Calculated properties

Task: estimate the SCAN result for CuO (Cmce).
Answer: average DOS within approximately ±0.4 eV of the Fermi level 0.600 states/eV per atom

Q: What does mBEEF give for Al4GaInP2As4 (C2/m)?
A: The average DOS within approximately ±0.4 eV of the Fermi level is 0.359 states/eV per atom.